Calculated properties

attack of HF<sub>2</sub>⁻(aq) that breaks the Hf–O bond of Hf(OSiH<sub>3</sub>)<sub>2</sub>(OH)-OSiH<sub>3</sub> (a cluster representing hafnium silicate), 3 further explicit waters, etchant at 1 mol/L, a path on which the metal first binds the new group; ωB97M-V/SMD//B3LYP-D4 (remark: this method missed its lab check; includes the metal's uptake of water; the metal may hold too few waters; forms with a further bridge, which can be much lower, were left out); electronic energy change on forming the reactant complex from the isolated reactants -136.7 kJ mol⁻¹; electronic energy of transition state 1 (hafnium–fluorine bond formation) referenced to the infinitely separated reactants -94.6 kJ mol⁻¹; electronic energy ΔE of intermediate 1 (bond unbroken, new ligand other than H₂O on the metal centre) with respect to the free reactants -174.4 kJ mol⁻¹; E<sub>el</sub>(TS2, Hf–F forming) − E<sub>el</sub>(separated reactants) -143.1 kJ mol⁻¹; electronic energy of the second intermediate (bond intact, new non-water ligand on the metal) relative to separated reactants -205.3 kJ mol⁻¹; ΔE(TS3, H transfer) relative to isolated reactants -164.7 kJ mol⁻¹
Ti–O bond cleavage in Ti(OH)<sub>3</sub>-OTi(OH)<sub>3</sub> (a cluster model of TiO<sub>2</sub>) by OH⁻ in aqueous solution, no further explicit waters, etchant at 1 mol/L, hydrolysis; ωB97M-V/SMD//B3LYP-D4 (remark: this method missed its lab check; includes the metal's uptake of water; the metal may hold too few waters; with so few waters the separated reactants lie too high, so the etchant seems too reactive; forms with a further bridge, which can be much lower, were left out); electronic energy change on forming the reactant complex from the isolated reactants -142.4 kJ mol⁻¹; relative electronic energy of the Ti–O cleavage transition state (separated reactants as zero) -105.3 kJ mol⁻¹; product complex (PC) electronic energy relative to infinitely separated reactants -118.5 kJ mol⁻¹
cleavage of the Ta–O bond by H<sub>3</sub>PO<sub>4</sub> in water for the TaO(OH)<sub>2</sub>-OTaO(OH)<sub>2</sub> cluster model of Ta<sub>2</sub>O<sub>5</sub>, 6 further explicit waters, etchant at 1 mol/L, a path on which the metal first binds the new group; ωB97M-V/SMD//B3LYP-D4 (remark: this method missed its lab check; includes the metal's uptake of water; the metal may hold too few waters; forms with a further bridge, which can be much lower, were left out); electronic energy change on forming the reactant complex from the isolated reactants -211.6 kJ mol⁻¹; electronic energy of transition state 1 (tantalum–oxygen bond formation) referenced to the infinitely separated reactants -173.2 kJ mol⁻¹; electronic energy ΔE of intermediate 1 (bond unbroken, new ligand other than H₂O on the metal centre) with respect to the free reactants -224.9 kJ mol⁻¹; ΔE<sub>elec</sub> of the H-transfer transition state TS2 vs. separated reactants -194.3 kJ mol⁻¹; electronic energy of the second intermediate (bond intact, new non-water ligand on the metal) relative to separated reactants -207.0 kJ mol⁻¹; ΔE(TS3, H transfer) relative to isolated reactants -169.2 kJ mol⁻¹
cleavage of the Ge–H bond in the Ge(GeH<sub>3</sub>)(SiH<sub>3</sub>)<sub>2</sub>–H cluster model of SiGe by HF<sub>2</sub>⁻ in aqueous solution, 3 further explicit waters, etchant at 1 mol/L, direct path with no adduct; ωB97M-V/SMD//B3LYP-D4 (remark: this method missed its lab check); electronic energy change on forming the reactant complex from the isolated reactants -25.3 kJ mol⁻¹; electronic energy of the transition state relative to the separated reactants (Ge-F forms, Ge-H breaks and H transfer) 83.2 kJ/mol; product complex (PC) electronic energy relative to infinitely separated reactants -14.7 kJ mol⁻¹
the aqueous cleavage of the Si-Si bond of SiH2(NH2)-SiH3 (a cluster model of silicon-rich nitride) by F⁻, 3 further explicit waters, etchant at 1 mol/L, associative path; ωB97M-V/SMD//B3LYP-D4 (remark: this method missed its lab check); electronic energy change on forming the reactant complex from the isolated reactants -30.4 kJ mol⁻¹; electronic energy of transition state 1 (silicon–fluorine bond formation) referenced to the infinitely separated reactants -17.1 kJ mol⁻¹; electronic energy of the first intermediate (adduct) relative to the separated reactants -34.7 kJ mol⁻¹; ΔE<sub>elec</sub> of the H-transfer transition state TS2 vs. separated reactants -13.3 kJ mol⁻¹; relative electronic energy of the second intermediate (adduct, separated reactants set to zero) -28.4 kJ mol⁻¹; electronic energy of the third transition state (formation of the Si–O bond) with respect to the isolated reactants -6.4 kJ mol⁻¹
the aqueous oxidation of the Si-As bond of SiH2(OH)-AsH2 (a cluster model of arsenic-doped silicon) by H2O2 with NH3, 3 further explicit waters, etchant at 1 mol/L, its parts already together, multistep oxidation; ωB97M-V/SMD//B3LYP-D4 (remark: this method missed its lab check); electronic energy change on forming the reactant complex from the isolated reactants -45.0 kJ mol⁻¹; relative electronic energy of TS1 (Si–O formation and H transfer, separated reactants set to zero) -10.1 kJ mol⁻¹; E<sub>el</sub>(adduct intermediate) − E<sub>el</sub>(separated reactants) -37.4 kJ mol⁻¹; SCF energy of TS2 relative to the separated reactants, As-O bond making, Si-As and O-O bond rupture with H transfer -8.3 kJ mol⁻¹; product complex (PC) electronic energy relative to infinitely separated reactants -430.0 kJ mol⁻¹
Si-O bond breaking by aqueous F⁻ etchant in the SiF<sub>3</sub>-OTi(OH)<sub>3</sub> cluster model of Ti silicate, 3 further explicit waters, etchant at 1 mol/L, associative path; ωB97M-V/SMD//B3LYP-D4 (remark: this method missed its lab check; includes the metal's uptake of water; the metal may hold too few waters; forms with a further bridge, which can be much lower, were left out); electronic energy change on forming the reactant complex from the isolated reactants -92.6 kJ mol⁻¹; electronic energy of transition state 1 (silicon–fluorine bond formation) referenced to the infinitely separated reactants -78.7 kJ mol⁻¹; electronic energy of the first intermediate (adduct) relative to the separated reactants -108.8 kJ mol⁻¹; E<sub>el</sub>(TS2, Si–O forming) − E<sub>el</sub>(separated reactants) -94.2 kJ mol⁻¹; relative electronic energy of the second intermediate (adduct, separated reactants set to zero) -113.4 kJ mol⁻¹; ΔE(TS3, H transfer) relative to isolated reactants -97.9 kJ mol⁻¹
Si–C bond cleavage in the low-k organosilicate cluster model Si(OH)F<sub>2</sub>–CH<sub>3</sub> by F⁻ with NH<sub>4</sub>⁺ in aqueous solution, 3 further explicit waters, etchant at 1 mol/L, its parts already together, associative path; ωB97M-V/SMD//B3LYP-D4 (remark: this method missed its lab check); electronic energy change on forming the reactant complex from the isolated reactants -39.4 kJ mol⁻¹; electronic energy of transition state 1 (silicon–fluorine bond formation) referenced to the infinitely separated reactants -34.8 kJ mol⁻¹; electronic energy of the first intermediate (adduct) relative to the separated reactants -58.4 kJ mol⁻¹; electronic energy of the second transition state relative to the separated reactants (Si-O forms and 2 H transfers) 55.4 kJ/mol; relative electronic energy of the second intermediate (adduct, separated reactants set to zero) 49.5 kJ mol⁻¹; relative electronic energy of TS3 (transfer of 2 H, separated reactants = 0) 57.0 kJ mol⁻¹